Formula	Space group	Case	Functional	Result
(10-10) Sn2AuPd surface	P-3m1	11.0 Å thick film	r²SCAN	calculated band gap 0.00 eV
MoW2NbSe8	Pmm2	neutral Vac_{W} (site 2 of 2), 24-atom host supercell	r²SCAN+rVV10	density of states within about 0.4 eV of the Fermi level 0.588 states/eV per atom
(110) zinc-blende boron monoarsenide surface	-	5.1 Å thick film	GGA-PBE	surface energy 1.49 J/m²
(10-10) Ti3CN2 surface	P-3m1	5.2 Å thick film	GGA-PBE	mean distance to the nearest neighbour 1.936 Å; distance between the film's outermost nuclei 4.016 Å; shortest distance between two atoms 1.903 Å